When CdMg₂Se₂Te (Cmc2₁, orthorhombic) is calculated with PET-OMAD-S (machine-learned potential), the wavenumber of the lowest-lying optical phonon at the Brillouin zone centre (negative if imaginary) is 35.54 1/cm. We ran EAM (force field) on Pd₄PtFe₅ (P4/mmm, tetragonal) and found that its wavenumber of the lowest-lying optical phonon at the Brillouin zone centre (negative if imaginary) is 46.20 1/cm. We ran DFT (PBEsol) on Ni2GaS3 (Cc) and found that its wavenumber of the lowest-lying optical phonon at the Brillouin zone centre (negative if imaginary) is 61.91 1/cm. When AlInBSb₃ (Imm2, orthorhombic) is calculated with DFT (PBEsol), the wavenumber of the lowest-lying optical phonon at the Brillouin zone centre (negative if imaginary) is 36.80 1/cm. When Zn₃PtSc₃Si₂ (P6̄2m, hexagonal) is calculated with DFT (PBEsol), the wavenumber of the lowest-lying optical phonon at the Brillouin zone centre (negative if imaginary) is 110.1 1/cm. When ZnPdRhMg (F4̄3m, cubic) is calculated with PET-OMAD-S (machine-learned potential), the wavenumber of the lowest-lying optical phonon at the Brillouin zone centre (negative if imaginary) is 156.3 1/cm. When CaLa2Pd2 (P4/mbm) is calculated with DFT (PBEsol), the wavenumber of the lowest-lying optical phonon at the Brillouin zone centre (negative if imaginary) is 61.48 1/cm. We ran MACE-MPA-0 (machine-learned potential) on Ni₂TiSi₂ (P4/nmm, tetragonal) and found that its wavenumber of the lowest-lying optical phonon at the Brillouin zone centre (negative if imaginary) is 87.04 1/cm. When WTa₂ZrC₄ (I4̄m2, tetragonal) is calculated with PET-MAD-S 1.6 (machine-learned potential), the wavenumber of the lowest-lying optical phonon at the Brillouin zone centre (negative if imaginary) is 45.60 1/cm. We ran SevenNet-0 (machine-learned potential) on Mg₂SeTe (P4/mmm, tetragonal) and found that its wavenumber of the lowest-lying optical phonon at the Brillouin zone centre (negative if imaginary) is 10.71 1/cm. When Ga₃PtMg (I4mm, tetragonal) is calculated with DFT (PBEsol), the wavenumber of the lowest-lying optical phonon at the Brillouin zone centre (negative if imaginary) is 87.10 1/cm. When BeHg2Te3 (Cmc21) is calculated with MACE-MPA-0 (machine-learned potential), the wavenumber of the lowest-lying optical phonon at the Brillouin zone centre (negative if imaginary) is 26.38 1/cm.